{"formula": "α-cristobalite SiO2(101) with 4.9 single silanols per nm²", "case": "band of the Si-O stretch of O bonded to Al and Si (mixed with the Al-O stretch of O bonded to Al and Si; one mode per cell) at the reacting site after the step Al-O-H* + Hf(NMe2)4 → Al-O-Hf(NMe2)3* + HNMe2 (earlier: AlMe3 monomer binds at O-H and loses Me as CH4, then H2O replaces the grafted group's Me with OH, releasing CH4 (twice)), 1.6 nm² cell", "xc": "r2SCAN+rVV10", "remark": "the product may have lower forms", "mean length of the stretching bonds [Å]": 1.592, "Cartesian force constant between the bond's two atoms (along the bond) [eV/Å²]": 31.3, "share of the named motion in the band [%]": 72}
{"formula": "4H-SiC", "sg": "P63mc", "case": "Sc on Si's site next to interstitial C, 4H polytype, charge 0, Cs symmetry, local vibrational mode: the only one, mainly a stretch of C-C", "xc": "HSE06 at r2SCAN's lattice", "harmonic wavenumber [cm-1]": 1724}